Simulation summary

| formula | space group | system | method | remark | result |
|---|---|---|---|---|---|
| NaBrO2·3H2O | P-1 | - | r2SCAN+rVV10 | - | bulk modulus 22 GPa |
| 1T-NbTe2 | - | - | r2SCAN+rVV10 | - | states at the Fermi level per eV per atom of its element (Nb 4d) 1.16; states at the Fermi level per eV per atom of its element (Te 5s) 0.013; states at the Fermi level per eV per atom of its element (Te 5p) 0.24 |
| Sr2Sn | Fm-3m | - | r2SCAN shifted to the HSE06 gap | - | direct absorption at 589 nm 15 per μm; efficiency of an ideal solar cell 0.5 μm thick by direct absorption 29.6 % |
| YGdO2 | R-3m | 155Gd Mössbauer spectrum | r2SCAN | - | isomer shift against a source in SmPd3 (Gd) 0.02 mm/s; quadrupole coupling (Gd) -23.10 mm/s; field gradient Vzz (Gd) -52.5 ×10²¹ V/m²; field gradient's asymmetry (Gd) 0.01 |
| Zn2Eu3Sb3O14 | R-3m | - | r2SCAN | - | volume 12.5 Å³/atom |
| Cu7Ni2 | P-31m | - | r2SCAN | - | net moment 0.02 μB/atom |
| ThHTeI | R3m | - | HSE06 | - | calculated band gap 2.57 eV |
| In6AuGe2 | P-62m | - | r2SCAN | metallic, and in good metals electrons carry most of the heat | bulk over shear modulus 7.22; longitudinal sound speed 2.88 km/s; transverse sound speed 0.98 km/s; mean sound speed 1.12 km/s; Debye temperature 116 K; minimum lattice thermal conductivity 0.33 W/(m K) |
| PuY2Li3Te6 | C2/m | - | r2SCAN+rVV10 | - | field gradient Vzz (Y) -0.25 ×10²¹ V/m²; field gradient's asymmetry (Y) 0.51 |
| Cs3ScS3 | C2/m | - | r2SCAN+rVV10 | - | energy above hull 0.0 meV/atom; cohesive energy 3.98 eV/atom; density 3.46 g/cm³ |
| C14H12F3NO4 | P-1 | - | r2SCAN+rVV10 | - | hole mass (at 7° from the normal to the ac plane) 9.1 m_e; hole mass (at 16° from a) 16 m_e |
| Pd3LaBa4O12 | C2/m | - | r2SCAN | - | mean Bader basin volume (Ba) 23.8 Å³; mean Bader basin volume (La) 17.2 Å³; mean Bader basin volume (Pd) 10.6 Å³; mean Bader basin volume (O) 13.6 Å³ |